barium lead copper oxide (BaPbCu₂O₄) in #107 | HSE06 hybrid DFT | computed band-gap energy 1.43 eV
intermetallic MgTa₃Ru₂Pt₂ in #129 | DFT (PBE) | computed band-gap energy 0.00 eV
thallium tin telluride (Tl₄SnTe₃) in #140 | DFT (PBE) | computed band-gap energy 0.00 eV
yttrium nickel oxide (YNi₂O₆) in #162 | r2SCAN meta-GGA | computed band-gap energy 0.00 eV
lithium magnesium nitride (Li₄MgN₂) in #160 | HSE06 hybrid DFT | computed band-gap energy 3.22 eV
RbCrO2 in I-42d | r²SCAN+U | computed band-gap energy 0.00 eV
barium strontium niobium oxide (Ba₂Sr₂Nb₂O₉) in #147 | r²SCANh | computed band-gap energy 5.16 eV
magnesium cadmium selenide (MgCdSe₂) in #26 | r²SCANh | computed band-gap energy 2.68 eV